DFT results

HSE06 run on In₃Ga₃P₂As₄ in P3m1, (11-20)-plane biaxial strain: +2.4% finished: calculated band-gap energy = 0.43 eV
HSE06 run on NpCuNO in P4/nmm finished: calculated band-gap energy = 0.00 eV